{"formula": "MgZn7S5Te3", "sg": "Cm", "case": "Al substituting for Zn (site 4 of 7), 1 in 14", "xc": "DFT-HSE06", "substitution energy E_sub [eV]": 1.22}
{"formula": "rhombohedral perovskite AlLaO3", "case": "point defect Hf_Al, 1 out of 8", "xc": "DFT-HSE06", "theoretical maximum bandgap in the neighbourhood of the Fermi energy [eV]": 5.290, "theoretical energy gap between occupied and unoccupied states [eV]": 0.000, "experimental value": "undoped AlLaO3 (perovskite, R-3c): band gap = 5.6 eV"}
{"formula": "LuSeO3Cl", "sg": "Pnma", "case": "(010) surface plane, 3.4-Å-thick slab", "xc": "DFT-PBEsol", "IP [eV]": 7.18}
{"formula": "ZnCuIrY3Mg3", "sg": "P3", "case": "point defect V_Mg^0, 27-site supercell, all Δμ = 0 relative to the elemental phases", "xc": "r2SCAN+SOC", "remark": "doubtful: it includes the strain energy of another functional's geometry", "defect formation energy [eV]": 1.58}
{"formula": "Mo3IrPtAl3", "sg": "R3", "case": "neutral Ir vacancy, 32-atom cell, from the pure elements", "xc": "DFT-HSE06", "remark": "doubtful: it includes the strain energy of another functional's geometry", "defect formation energy [eV]": 3.04}
{"formula": "half-Heusler PdZrGe", "case": "point defect Sc_Zr, 1 out of 8", "xc": "MS2", "remark": "doubtful: it includes the strain energy of another functional's geometry", "substitution energy E_sub [eV]": 0.27}
{"formula": "Co2WSi2", "sg": "I4/mmm", "xc": "MACE-MPA-0 (machine-learned potential)", "volume [Å³/atom]": 11.6}
{"formula": "HfGeO4", "sg": "P-421m", "xc": "MACE-MPA-0 (machine-learned potential)", "frequency of the lowest Γ-point optical mode (negative values denote imaginary frequencies) [cm^-1]": 104.6}
{"formula": "intermetallic Mo4Cr", "sg": "I4/m", "xc": "DFT (LDA)", "N(E) within ~0.4 eV of E_F [states/eV per atom]": 0.735}
{"formula": "barium strontium antimonide Ba2SrSb2", "sg": "P-3m1", "case": "point defect Bi_Sb, 1 out of 12", "xc": "DFT-HSE06", "remark": "doubtful: it includes the strain energy of another functional's geometry", "substitution energy E_sub [eV]": 0.28}
{"formula": "scandium rhodium arsenide ScRh6As4", "sg": "P-6m2", "case": "point defect V_Rh^0 (11-fold site), supercell of 33 atoms", "xc": "optB88-vdW", "N(E) within ~0.4 eV of E_F [states/eV per atom]": 0.532}
{"formula": "RhPd2", "sg": "I4/mmm", "case": "Ir substituting for Rh, 1 in 9", "xc": "DFT-r2SCAN", "N(E) within ~0.4 eV of E_F [states/eV per atom]": 1.061, "spin polarization P close to the Fermi level [%]": -26.22, "total spin magnetic moment of the cell [Bohr magnetons]": 18.67, "largest single-site spin moment (m_max) [Bohr magnetons]": 1.289}
{"formula": "LiCaBi", "sg": "Pnma", "case": "(100) surface, 3.8 Å film", "xc": "DFT-HSE06", "IP [eV]": 3.26}
{"formula": "intermetallic Pt3In2", "sg": "P63/mmc", "case": "point defect Ga_Pt, 1 out of 24", "xc": "DFT-PBEsol", "substitution energy E_sub [eV]": 0.43}
{"formula": "In2Po5", "sg": "C2/m", "case": "two-dimensional (2D) nanosheet, 2 monolayers", "xc": "rVV10", "cleavage energy E_cl [J/m^2]": 0.46}
{"formula": "intermetallic BaPt2Au3", "sg": "P6/mmm", "xc": "DFT-r2SCAN", "lattice parameter along the a axis [Å]": 5.739, "unit-cell parameter c [Å]": 4.425}